Calculated properties

HSE06 hybrid DFT predicts that the F–Mg complex (FO–MgAl) in θ-aluminum oxide (charge +1, spin 1/2, on the O site with 3 Al at a mean 1.83 Å and the Al site with 6 O at a mean 1.93 Å, about C1 symmetry, nucleus: Al with 6 O at 1.87 to 1.98 Å, 1.98 Å from the atom with the most spin) (remark: HSE06, which gave the structure, may spread the hole too far; the isotropic part lacks core polarization) has a ²⁷Al principal hyperfine constant Aii (smallest in magnitude) of -13.0 MHz, an aluminum-27 A-tensor principal value ranked second by magnitude of -16.0 MHz and a largest-magnitude principal component of A(²⁷Al) of -16.0 MHz.

HSE06 hybrid DFT predicts that Au on Al's site in wurtzite AlN (P63mc) (charge -1, spin 1/2, about C3v symmetry, nucleus: Al with 4 N at 1.86 to 1.91 Å, 3.11 Å from the atom with the most spin, mean of 3 alike) (remark: the isotropic part lacks core polarization) has a ²⁷Al principal hyperfine constant Aii (smallest in magnitude) of -11.7 MHz, an aluminum-27 A-tensor principal value ranked second by magnitude of -12.0 MHz and a largest-magnitude principal component of A(²⁷Al) of -13.0 MHz.